Ni3Ga [I4/mmm] / r2SCAN+rVV10 / mean Fermi velocity 1.821 10⁵ m/s
Sr3Ga [P4/mmm] / r2SCAN+D3(BJ) (remark: doubtful) / mean Fermi velocity 3.726 10⁵ m/s
hcp Rh [P63/mmc] / r2SCAN meta-GGA (remark: doubtful) / mean Fermi velocity 3.888 10⁵ m/s
hcp Cd [P63/mmc], pressure: 4.5 GPa / WC (remark: doubtful) / mean Fermi velocity 12.54 10⁵ m/s
Co1 Fe1 Ni1 Pt1 [Pmmm], +1% biaxial strain parallel to (001) / DFT (PBEsol) (remark: doubtful) / mean Fermi velocity 3.564 10⁵ m/s
Zn2Al [Immm] / HSE06 hybrid DFT (remark: doubtful) / mean Fermi velocity 14.46 10⁵ m/s
Al1 Ca1 Ni2 [P4/mmm] / DFT-LDA (remark: doubtful) / mean Fermi velocity 4.114 10⁵ m/s
Fe1 Pd1 S2 [P-6m2], pressure: 8 GPa / r2SCAN meta-GGA (remark: doubtful) / mean Fermi velocity 3.981 10⁵ m/s / spin polarisation near the Fermi level 31.14 % / largest spin moment on one atom 2.392 μB / orbital moment of the most magnetic element 0.031 μB
Mo1 Ni1 V2 [P4/mmm], pressure: 1.5 GPa / HSE06 hybrid DFT (remark: doubtful) / mean Fermi velocity 2.844 10⁵ m/s
Ag1 Au3 [Pmm2] / r2SCAN meta-GGA / mean Fermi velocity 11.61 10⁵ m/s
SnGe [C2/m] / revTPSS (remark: doubtful) / mean Fermi velocity 8.802 10⁵ m/s
FeCo3 [Pm-3m] / DFT (PBEsol) / mean Fermi velocity 3.204 10⁵ m/s
Ag1 Sn1 Sr1 [P-6m2] / rMS-RPBEl (remark: doubtful) / mean Fermi velocity 8.032 10⁵ m/s
NaCl-type ThS / r2SCAN+rVV10 (remark: doubtful) / mean Fermi velocity 5.410 10⁵ m/s
C1 V2 [P-3m1] / OFR2 (remark: doubtful) / mean Fermi velocity 2.200 10⁵ m/s
Ti [P6/mmm], -0.5% axial strain in the [0001] direction / r2SCAN meta-GGA / mean Fermi velocity 2.120 10⁵ m/s / energy relative to the unstrained cell 0.318 meV/atom / uniaxial stress, positive in tension -1.295 GPa
Ag1 Cu1 Sn1 Y1 [F-43m], using the YAgCuPb cell parameters / r2SCAN meta-GGA (remark: doubtful) / mean Fermi velocity 8.607 10⁵ m/s
ordered W0.5Mo0.5 [Fd-3m] / HSE06 hybrid DFT (remark: doubtful) / mean Fermi velocity 5.373 10⁵ m/s
Al1 Au1 V2 [I4/mmm] / HSE06 hybrid DFT (remark: doubtful) / mean Fermi velocity 6.074 10⁵ m/s
Au1 Ni2 Zn1 [I4/mmm], -2.25% biaxial strain parallel to (001) / r2SCAN-L / mean Fermi velocity 3.158 10⁵ m/s / energy relative to the unstrained cell 3.626 meV/atom / mean in-plane stress, positive in tension -2.565 GPa
Bi [Pnma], pressure: 2 GPa / r2SCAN meta-GGA / mean Fermi velocity 6.806 10⁵ m/s
Au2 Nb1 [P6/mmm], -4.5% biaxial strain parallel to (11-20) / HSE06 hybrid DFT (remark: doubtful) / mean Fermi velocity 7.865 10⁵ m/s
C2 Co1 Sc1 [Amm2] / HSE06 hybrid DFT (remark: doubtful) / mean Fermi velocity 3.086 10⁵ m/s
anti-CdI2-type Ta2C / TPSS (remark: doubtful) / mean Fermi velocity 4.189 10⁵ m/s
Bi1 Te1 [Fm-3m] / HSE12 / mean Fermi velocity 12.78 10⁵ m/s
Hf1 N1 [P63/mmc], -1.5% axial strain in the [0001] direction / MS-PBEl (remark: doubtful) / mean Fermi velocity 5.214 10⁵ m/s
Ir2 Mo1 [P6/mmm], using the MoNi2 cell parameters / WC (remark: doubtful) / mean Fermi velocity 6.726 10⁵ m/s
Sr2CoGe [R3m] / r2SCAN meta-GGA (remark: doubtful) / mean Fermi velocity 2.965 10⁵ m/s
TiTe3 [P4/mmm], on the lattice of SnTe3 / DFT-LDA (remark: doubtful) / mean Fermi velocity 3.409 10⁵ m/s
Cu3 Pt1 [Pmm2] / AM05 (remark: doubtful) / mean Fermi velocity 6.516 10⁵ m/s
Se1 Sn1 [Pm-3m] / HSE06 hybrid DFT (remark: doubtful) / mean Fermi velocity 7.998 10⁵ m/s
MgAu2Ga [Fm-3m], +2.4% biaxial strain in the (001) plane / PBEsol+SOC (remark: doubtful) / mean Fermi velocity 10.22 10⁵ m/s